Calculated properties

[rev-vdW-DF2] α-cristobalite SiO2(101) with 4.9 single silanols per nm², band of the bend of OH bonded to Si (the higher in wavenumber of 2 such; one mode per cell) at the reacting site after the step O-Hf(C5H5)(OH)2* + H2O → O-Hf(OH)3* + CpH (earlier: HfCp(NMe2)3 binds at O-H and loses NMe2 as HNMe2, then H2O replaces the grafted group's NMe2 with OH, releasing HNMe2 (twice)), 1.6 nm² cell (remark: not checked against measurements; the product may have lower forms): infrared intensity (per cell, field normal to the surface) = 14 km/mol